Calculated properties

Formula & Space group & Method & Remark & Formation energy per atom [eV atom⁻¹] \\
\hline
Al2BiLaO6 & P42/mcm & PBE+D3 & doubtful: it includes the strain energy of another functional's geometry & -2.80 \\